Simulation summary

crystal  space group  functional  remark  highest optical phonon frequency at Γ [cm^-1]
Ru1 V3  Immm  HSE  without LO-TO splitting  339
Ni2 Si2 Ta1  I4/mmm  HSE  without LO-TO splitting  566